DFT results

SiH3SiH2 on Si-terminated C54-TiSi2(111) was studied in RPBE//rev-vdW-DF2 (remark: the same calculation in rev-vdW-DF2 missed its lab check), where its formation energy w.r.t. SiH4(g) + H2(g) equals 0.12 eV. Within B3LYP-D4/C-PCM, the intermediate in the aqueous cleavage of the Si-N bond of Si(OH)3-NH2 (a cluster model of silicon nitride) by HF with HCl (3 further explicit waters, etchant at 1 mol/L, its parts already together, associative path; at this point: adduct) is found to have a d(Si–N) for the bond to the leaving group of 1.943 Å, a Si–F distance to the incoming group of 1.702 Å and an entering group–reaction centre–leaving group bond angle of 180 deg. Within r²SCAN with semicore states, an O atom (bonded to 1 In, 1 Ga and 2 Zn at 1.86 to 2.24 Å) in amorphous InGaZnO4 (cooled at 3 K/ps) (defect-free, quenched sample 8) (remark: such values missed their lab check; a learned potential made the glass) is found to have a ¹⁷O NMR quadrupolar coupling parameter C_Q of 2.76 MHz. RuO4 adsorbed on a full inhibitor layer of ethanol (bound by EtOH → C2H5O* + ½ H2; 6.7 per nm²), less one molecule per cell, on clean TiN(100) (1.78 nm² cell) was studied in r²SCAN+rVV10, where its nearest-neighbour distance from the molecule's O to surface Ti equals 1.72 Å, its Ru height of the precursor above the pristine layer's top heavy atom equals -2.1 Å and its Bader charge of the adsorbate equals -1.88 e. Within DD-PBE0 on HSE06 geometries, Co on In's site in bixbyite In2O3 [Ia-3] (charge +1, spin 1/2, on the In site with 6 O at a mean 2.18 Å, about S6 symmetry, nucleus: O with 4 In at 2.11 to 2.24 Å, 4.02 Å from the atom with the most spin, mean of 6 alike) is found to have a Fermi contact hyperfine coupling a_iso of ¹⁷O of -0.86 MHz, a uniaxial hyperfine constant b of the oxygen-17 nucleus (A∥ = a + 2b) of -0.41 MHz, a nuclear quadrupole coupling constant of ¹⁷O of 1.73 MHz and a local spin population from Voronoi analysis of 0.000 electrons. Within RPBE + Boltzmann transport, AlPdLu [No. 189] (remark: the same calculation in r2SCAN missed its lab check; the phonons aren't converged; the lattice has imaginary phonons at 295 K in one or more functionals) is found to have an electron-phonon resistivity at 295 K along [100] of 38.3 μΩ·cm, a ρ_c(295 K), phonon-limited of 18.8 μΩ·cm and a direction-averaged phonon-limited resistivity at 295 K of 28.5 μΩ·cm. Within r²SCAN + SOC + Boltzmann transport with a constant relaxation time, NiBa2Si3 [No. 189] (r2SCAN structure) (remark: the same calculation in r2SCAN missed its lab check on Hall coefficients for a constant mean free path; the mean Hall coefficient's sign depends on the scattering that is assumed; so anisotropic that a polycrystal's value can lie far from the mean) is found to have an ordinary low-field Hall coefficient R_H for B ∥ a at 295 K (negative for electrons) of 3.98 ×10⁻¹⁰ m³/C, an ordinary part of the weak-field Hall coefficient at 295 K for H//c (R_H < 0 if electron-like) of 28.5 ×10⁻¹⁰ m³/C and an ordinary ⟨R_H⟩ (295 K, B → 0, orientation average) of 12.2 ×10⁻¹⁰ m³/C. Within CCSD(T)//ωB97X-D3(BJ), the gas-phase dissociative electron attachment e⁻ + CH2FCH=CH2 → C2H3 + CH2F⁻ (parent molecule: 3-fluoropropene) (remark: not checked against measurements) is found to have a thermochemical threshold at 0 K of 4.12 eV. Within r2SCAN meta-GGA, an O atom (neighbours In at 2.04 Å (which has 5 O), In at 2.13 Å (6 O), In at 2.14 Å (6 O), Ga at 2.34 Å (4 O); 2.54 Å from the defect) at an O vacancy holding two H (charge 0; as two H on metals; the missing O was bonded to 1 In and 2 Ga; nearest metals Ga at 1.9 Å, Ga at 2.0 Å, In at 2.3 Å, In at 3.2 Å and Ga at 3.2 Å) in amorphous In-Ga oxide (In:Ga = 3:1) (remark: not checked against measurements; a learned potential made the glass; with the core hole its sign may differ) is found to have an initial-state chemical shift of the O 1s binding energy from its mean in the defect-free film of -0.08 eV and an O 1s binding energy shift in the initial-state approximation, relative to the same atom without the defect of -0.53 eV. The Mg–Si complex (Mg_Zn–Si_Zn) in zincite (ZnO) (charge +2, atom: O with 1 Si at 1.67 Å, 1 Mg at 2.06 Å and 2 Zn at 2.15 Å, 1.7 Å from the defect) was studied in HSE06 ΔSCF on r²SCAN geometries (remark: such values missed their lab check), where its O 1s core-level shift relative to the perfect crystal equals 2.31 eV. An In atom (bonded to 6 O; 3.08 Å from the defect) at an O vacancy holding two H (charge 0; as two H on metals; the missing O was bonded to 1 In and 3 Zn; nearest metals Zn at 1.8 Å, In at 2.1 Å, Zn at 2.1 Å, Zn at 2.6 Å and Zn at 3.5 Å) in amorphous indium gallium zinc oxide with an atomic ratio of In:Ga:Zn = 1:1:2 was studied in LAK on r²SCAN geometries (remark: such values missed their lab check, which had only other elements; a learned potential made the glass), where its quadrupole coupling constant C_Q of ¹¹⁵In equals -105 MHz. Within ωB97M-V//r²SCAN+rVV10, the etch reaction CdF2(s) + HCl(g) → CdFCl(g) + HF(g) of CdF2(s) [Fm-3m] (remark: only r2SCAN+rVV10 has a lab check's verdict) is found to have an overall energy of reaction per atom etched of 2.33 eV.